| crystal | system | theory | remark | result |
|---|---|---|---|---|
| elementary step CHCH(O)CHC* + * → CCHCH(C)O* + H* on Ru(0001) | - | harmonic transition-state theory on r2SCAN+rVV10//rev-vdW-DF2 | the same calculation in rev-vdW-DF2 missed its lab check on barriers | log10 k_fwd (s⁻¹) at 200 °C 10.4; log10 k_fwd (s⁻¹) at 300 °C 10.9; log10 k_fwd (s⁻¹) at 400 °C 11.3; log10 kb (s⁻¹ per site, unit coverages) at 300 °C 7.1 |
| O adsorbed on the Rh(111) surface with 1.9 preadsorbed EtCp ligands per nm² | A = 1.57 nm² | rev-vdW-DF2 | - | net adsorbate charge (Bader partitioning of the electron density) -0.79 e; work function change upon adsorption, ΔΦ 0.08 eV; ω_max of the adsorbate (harmonic) 481 cm^-1 |